DFT results

| crystal | system | method | mean atomic charge of Zr from Bader analysis [e] | mean atomic charge of O from Bader analysis [e] |
|---|---|---|---|---|
| monoclinic ZrO2 (P21/c) | stress-free | r2SCAN+rVV10 | 2.68 | -1.34 |